compound & case & theory & remark & result \\
\hline
bilayer of WSSe (S-W-Se from the bottom) in AbA AbA stacking & bottom-up stacking notation, uppercase anions & LDA & not checked against measurements & energy difference ΔE with respect to the AbA BcB stacking order 70.86 meV per unit cell; interlayer distance between facing atomic planes 3.731 angstrom; electrostatic potential jump from the vacuum below to the vacuum above 1341.0 mV \\
gas-phase reaction SiH2Br2 → SiHBr + HBr & - & CCSD(T)//ωB97M-V & not checked against measurements & enthalpy of activation at 298 K (one step) 270.8 kJ/mol \\
reaction Al(acac)(CH3)* → Al(CH3)* + acac* on Al-terminated θ-CuAl2(001) & acac: acetylacetonate & harmonic transition-state theory on RPBE//rev-vdW-DF2 & the surface itself rearranges & log10(k_f/s⁻¹) at 200 °C -0.9; log10(k_f/s⁻¹) at 300 °C 1.5; log10(k_f/s⁻¹) at 400 °C 3.3; 300 °C reverse rate constant per site at unit coverages, log10(k/s⁻¹) 4.4 \\
H interstitial in 1:3:6 (In:Ga:Zn) amorphous In-Ga-Zn oxide & number of atoms: 154, sample index: 6 & HSE06 + transition-state theory with r2SCAN prefactors & a learned potential made the glass; the activation energy is too high, to judge by measurements & E_a from an Arrhenius fit of the defect diffusivity over 100–400 °C, charge state +1 0.93 eV; log10 of the pre-exponential factor of the diffusion coefficient in cm²/s, q = +1, from 100 to 400 °C -1.5 \\